Computed values

Calculations on 1T-TiS2 (space group P-3m1) (-2% uniaxial strain along [11-20]) with r2SCAN+rVV10 yield a density of states within about 0.2 eV of the Fermi level of 0.081 states/eV per atom, an energy relative to the unstrained cell of 3.877 meV/atom and a uniaxial stress, positive in tension of -2.965 GPa.
Calculations on tetragonal Sc₃Pd₂Ru (space group P4/mmm, tetragonal) with DFT-PBEsol yield a density of states within about 0.2 eV of the Fermi level of 0.532 states/eV per atom, a shear modulus (Hill average) of 45.03 GPa, a Young's modulus (Hill average) of 121.5 GPa, an elastic constant C11 of 215.0 GPa, an elastic constant C12 of 74.29 GPa and an elastic constant C13 of 119.7 GPa.
With DFT-PBEsol, we obtain for Ni3In (space group Pm-3m) (-1% uniaxial strain along [110]) a density of states within about 0.2 eV of the Fermi level of 1.034 states/eV per atom, a mean Fermi velocity of 2.310 10⁵ m/s, a spin polarisation near the Fermi level of -45.85 %, a largest spin moment on one atom of 0.250 μB, an energy relative to the unstrained cell of 0.825 meV/atom and a uniaxial stress, positive in tension of -2.105 GPa.
Calculations on cubic MgHf₃N (space group Pm-3m, cubic) with PBEsol+SOC yield a density of states within about 0.2 eV of the Fermi level of 0.557 states/eV per atom.
With DFT (LDA), we obtain for trigonal Zr₃S₃SeTe₂ (space group P31m, trigonal) a density of states within about 0.2 eV of the Fermi level of 0.201 states/eV per atom.
With HISS, we obtain for La2MgZnN (space group P4/mmm) (at 4.5 GPa) a density of states within about 0.2 eV of the Fermi level of 0.519 states/eV per atom.
With BEEF-vdW, we obtain for rhombohedral Al₅N₂As₃ (space group R3m, rhombohedral) a density of states within about 0.2 eV of the Fermi level of 0.087 states/eV per atom.
With r2SCAN+SOC, we obtain for orthorhombic V₅Ir (space group Cmmm, orthorhombic) a density of states within about 0.2 eV of the Fermi level of 0.728 states/eV per atom.
Calculations on monoclinic W₃TaN₄ (space group Pm, monoclinic) with DFT (r2SCAN) yield a density of states within about 0.2 eV of the Fermi level of 0.533 states/eV per atom.
With TM, we obtain for YCoNiB2 (space group I-4m2) a density of states within about 0.2 eV of the Fermi level of 0.456 states/eV per atom.
Calculations on hexagonal LaIrZn (space group P-6m2, hexagonal) (under uniaxial strain of +2.4% in the [1-100] direction) with SOGGA yield a density of states within about 0.2 eV of the Fermi level of 0.485 states/eV per atom, a mean Fermi velocity of 4.165 10⁵ m/s, an energy relative to the unstrained cell of 0.295 meV/atom and a uniaxial stress, positive in tension of -0.136 GPa.
Calculations on Co5Al4Ge (space group P4/mmm) (+1% uniaxial strain along [001]) with r2SCAN+SOC yield a density of states within about 0.2 eV of the Fermi level of 0.331 states/eV per atom, a largest spin moment on one atom of 0.745 μB and a largest orbital moment on one atom, in size of 0.016 μB.
Calculations on MgIrGa (space group I4mm) (+2% biaxial strain in the (001) plane) with LDA (VWN) yield a density of states within about 0.2 eV of the Fermi level of 0.485 states/eV per atom and a mean Fermi velocity of 3.531 10⁵ m/s.
Calculations on La2Ag2O5 (space group C2/m) (-1.5% biaxial strain in the (100) plane) with DFT (r2SCAN) yield a density of states within about 0.2 eV of the Fermi level of 0.268 states/eV per atom and a mean in-plane stress, positive in tension of -3.248 GPa.
With DFT (r2SCAN), we obtain for tetragonal MnSnN₂ (space group I-42d, tetragonal) (remark: not the ground state) a density of states within about 0.2 eV of the Fermi level of 0.072 states/eV per atom, a spin polarisation near the Fermi level of 81.35 % and a largest spin moment on one atom of 4.169 μB.
With DFT (r2SCAN), we obtain for tetragonal Sc₃Ru₂Pt (space group P4/mmm, tetragonal) a density of states within about 0.2 eV of the Fermi level of 0.396 states/eV per atom, a Drude plasma energy (along c) of 4.990 eV, a resistivity times mean free path, ρλ (mean over directions) of 14.06 10⁻¹⁶ Ω m², a resistivity times mean free path, ρλ (in the basal plane) of 13.75 10⁻¹⁶ Ω m² and a resistivity times mean free path, ρλ (along c) of 14.74 10⁻¹⁶ Ω m².
With DFT (r2SCAN), we obtain for Ru2IrNi2Al5 (space group P4mm) (-3% uniaxial strain along [100]) a density of states within about 0.2 eV of the Fermi level of 0.401 states/eV per atom, an energy relative to the unstrained cell of 8.980 meV/atom and a uniaxial stress, positive in tension of -7.736 GPa.
Calculations on trigonal In₃NAs₂ (space group P3m1, trigonal) (-1% (10-10) biaxial strain) with DFT-PBEsol yield a density of states within about 0.2 eV of the Fermi level of 0.126 states/eV per atom, an energy relative to the unstrained cell of 1.560 meV/atom and a mean in-plane stress, positive in tension of -1.075 GPa.
Calculations on tetragonal Sc₂RuZn₂ (space group I4/mmm, tetragonal) with hybrid DFT (HSE06) yield a density of states within about 0.2 eV of the Fermi level of 0.224 states/eV per atom.
Calculations on Ta2GeSi3 (space group Cm) with DFT (LDA) yield a density of states within about 0.2 eV of the Fermi level of 0.280 states/eV per atom.
With BEEF-vdW, we obtain for orthorhombic Cu₂GeSe₃ (-0.5% (001) biaxial strain) a density of states within about 0.2 eV of the Fermi level of 0.176 states/eV per atom, an energy relative to the unstrained cell of 0.249 meV/atom and a mean in-plane stress, positive in tension of -0.324 GPa.
Calculations on hexagonal Nb₃Mo₃Ge₂Si (space group P-62m, hexagonal) with r2SCAN+SOC yield a density of states within about 0.2 eV of the Fermi level of 0.361 states/eV per atom.
With rVV10, we obtain for monoclinic TiPtSSe₃ (space group Pm, monoclinic) (-0.75% (100) biaxial strain) a density of states within about 0.2 eV of the Fermi level of 0.089 states/eV per atom, an energy relative to the unstrained cell of 0.992 meV/atom and a mean in-plane stress, positive in tension of -1.016 GPa.
With AM05, we obtain for tetragonal RuNiCu (space group P4mm, tetragonal) (cell parameters taken from CoNiCu) a density of states within about 0.2 eV of the Fermi level of 1.084 states/eV per atom.
With DFT (LDA), we obtain for orthorhombic Y₂AlSi₂ (space group Immm, orthorhombic) (-1% (001) biaxial strain) a density of states within about 0.2 eV of the Fermi level of 0.481 states/eV per atom, an energy relative to the unstrained cell of 2.321 meV/atom and a mean in-plane stress, positive in tension of -1.982 GPa.
With hybrid DFT (HSE06), we obtain for fluorite-type LaH₂ (+1% (110) biaxial strain) a density of states within about 0.2 eV of the Fermi level of 0.249 states/eV per atom, a mean Fermi velocity of 6.486 10⁵ m/s, an energy relative to the unstrained cell of 1.314 meV/atom and a mean in-plane stress, positive in tension of 1.395 GPa.
Calculations on orthorhombic TiPd₂ (space group Immm, orthorhombic) with DFT (LDA) (remark: doubtful: it relaxed to a cell whose proportions differ from the given one's by over 8%) yield a density of states within about 0.2 eV of the Fermi level of 0.707 states/eV per atom and a mean Fermi velocity of 3.434 10⁵ m/s.
Calculations on tetragonal VAu₃Cu₂ (space group P4/mmm, tetragonal) (cell parameters taken from VPd₃Cu₂) with HISS+SOC yield a density of states within about 0.2 eV of the Fermi level of 0.391 states/eV per atom.
Calculations on tetragonal ZnLaSn (space group P4/nmm, tetragonal) with hybrid DFT (HSE06) yield a density of states within about 0.2 eV of the Fermi level of 0.432 states/eV per atom.
With MS-B86bl, we obtain for Ta7In (space group Fm-3m) (remark: doubtful: the average over energy may be far from the value at the Fermi level itself, and can even change the other way) a density of states within about 0.2 eV of the Fermi level of 1.151 states/eV per atom.
With DFT (r2SCAN), we obtain for monoclinic Ag₆In (space group C2/m, monoclinic) a density of states within about 0.2 eV of the Fermi level of 0.266 states/eV per atom.
Calculations on tetragonal LiIr₂Ge₂ (space group I4/mmm, tetragonal) with MS-PBEl yield a density of states within about 0.2 eV of the Fermi level of 0.414 states/eV per atom.